| Compound | Space group | System | Method | Result |
|---|---|---|---|---|
| monoclinic Li3S2 | No. 14 | gap: HSE06, wavelength: 330, thickness: 500 | r2SCAN | calculated Kane energy at the minimum direct band gap 0.04 eV |
| rock-salt SrS | - | - | r2SCAN | calculated Kane energy at the minimum direct band gap 3.90 eV |
| AgMgF5 | C2/c | - | r2SCAN | calculated Kane energy at the minimum direct band gap 0.00 eV |
| Ag2ZnSnS4 | I-4 | - | r2SCAN | calculated Kane energy at the minimum direct band gap 1.75 eV; calculated offset of the absorption edge above E_g 0.21 eV |
| rhombohedral Pb2SBr2 | No. 166 | - | r2SCAN+rVV10 | calculated Kane energy at the minimum direct band gap 0.56 eV; calculated offset of the absorption edge above E_g 0.68 eV |
| beta-CsSiH3 | - | - | r2SCAN+rVV10 | calculated Kane energy at the minimum direct band gap 1.06 eV; calculated offset of the absorption edge above E_g 0.23 eV |
| cubic MgInCl3 | No. 221 | - | r2SCAN+rVV10 | calculated Kane energy at the minimum direct band gap 3.54 eV |
| tetragonal KGa5Sn8O16 | No. 82 | gap: G0W0, wavelength: 589, thickness: 500 | r2SCAN | calculated Kane energy at the minimum direct band gap 1.09 eV |
| CuH | P63mc | - | r2SCAN | calculated Kane energy at the minimum direct band gap 3.98 eV |
| orthorhombic Na5As2H | No. 36 | - | r2SCAN | calculated Kane energy at the minimum direct band gap 0.97 eV; calculated offset of the absorption edge above E_g 0.13 eV |
| Hg6(PF6)Te4F3 | R-3 | - | r2SCAN | calculated Kane energy at the minimum direct band gap 0.02 eV |
| LiTaMoO6 | P31c | gap: G0W0, wavelength: 285, thickness: 500 | r2SCAN | calculated Kane energy at the minimum direct band gap 0.08 eV |
| triclinic Mo2Sb3O9(BO3) | No. 1 | - | r2SCAN | calculated Kane energy at the minimum direct band gap 0.06 eV |
| triclinic LiCa3NbN4 | No. 2 | - | r2SCAN | calculated Kane energy at the minimum direct band gap 0.53 eV |
| orthorhombic MgCdGeSe4 | No. 62 | gap: G0W0, wavelength: 589, thickness: 500 | r2SCAN | calculated Kane energy at the minimum direct band gap 0.00 eV |
| CaIrO3-type Al2O3 | Cmcm | - | r2SCAN | calculated Kane energy at the minimum direct band gap 3.32 eV |